compound  symmetry  theory  result
AuAlO2  Pna21, no. 33  HSE06 hybrid DFT  density 6.824 g/cm³; mean distance to the nearest neighbour 1.845 Å; lattice constant a 5.717 Å; lattice constant b 7.894 Å; lattice constant c 5.520 Å; mean distance from the Au site to its 4 nearest neighbours 2.443 Å
PtCd3  P4/mmm, no. 123  r2SCAN meta-GGA  density 11.46 g/cm³; mean distance to the nearest neighbour 2.900 Å; lattice constant a 3.096 Å; lattice constant c 8.050 Å; mean distance from the Cd site to its 12 nearest neighbours 3.049 Å
Al2S2IBr  P1, no. 1  HSE06+D3  density 2.994 g/cm³; mean distance to the nearest neighbour 2.310 Å; mean distance from I to its nearest neighbour 2.458 Å
Zr6ScGa2P3  C2/m  r2SCAN meta-GGA  density 5.606 g/cm³; mean distance to the nearest neighbour 2.628 Å; lattice constant a 6.178 Å; lattice constant b 10.67 Å; lattice constant c 7.682 Å; β of the conventional cell 105.3 °